crystal  case  method  remark  stable charge state at the VBM of In0.5Ga0.5As [e]  charge state with the lowest formation energy for E_F at the CBM of In0.5Ga0.5As [e]
As dangling bond (backed by one As, one Ga and one In) with S in place of the As near the interface of Al2O3 on As-terminated In0.5Ga0.5As(001)  0.9 Å into the In0.5Ga0.5As from interface 1, the upper As-terminated (001) face of In0.5Ga0.5As against Al2O3  HISS  one site in one model; shallow levels aren't counted; includes a wider rearrangement of the stack  0.00  -2